compound & symmetry & system & method & remark & result \\
\hline
InSnBi & Cm, #8 & - & OFR2 & - & density of states within about 0.2 eV of the Fermi energy 0.504 states/eV per atom; mean magnitude of the group velocity on the Fermi surface 8.108 10⁵ m/s \\
HfZrS$_{3}$ & C2/m, #12 & +2.4% uniaxial strain along [100] & MS1 & - & density of states within about 0.2 eV of the Fermi energy 0.450 states/eV per atom \\
V$_{5}$Pd & C2/m, #12 & -2.25% biaxial strain in the (001) plane, other dimensions held & WC & - & density of states within about 0.2 eV of the Fermi energy 0.883 states/eV per atom \\
V3Co & Pm-3n & +2% uniaxial strain along [110] & r²SCAN & doubtful: the average over energy may be far from the value at the Fermi level itself, and can even change the other way & density of states within about 0.2 eV of the Fermi energy 0.659 states/eV per atom \\
Nb3W5 & Im-3m & -3.6% biaxial strain in the (001) plane & MS-PBEl & - & density of states within about 0.2 eV of the Fermi energy 0.446 states/eV per atom \\
Y$_{3}$Ni$_{2}$MnAl$_{3}$ & P$\bar{6}$2m, #189 & - & r²SCAN & - & density of states within about 0.2 eV of the Fermi energy 0.622 states/eV per atom; spin polarisation in the vicinity of the Fermi level 19.26 %; largest single-site spin moment (m$_{max}$) 3.167 Bohr magnetons \\
Sc2IrCo & P4/mmm & - & BLYP & - & density of states within about 0.2 eV of the Fermi energy 0.379 states/eV per atom; mean magnitude of the group velocity on the Fermi surface 4.985 10⁵ m/s; spin polarisation in the vicinity of the Fermi level 36.83 %; largest single-site spin moment (m$_{max}$) 0.414 Bohr magnetons \\
V$_{8}$Au & I4/mmm, #139 & +2% uniaxial strain along [001], other dimensions held & GGA-PBEsol & - & density of states within about 0.2 eV of the Fermi energy 1.016 states/eV per atom; E(ε) − E(0) 4.556 meV atom⁻¹; longitudinal stress in uniaxial tension (+) or compression (−) 5.601 GPa \\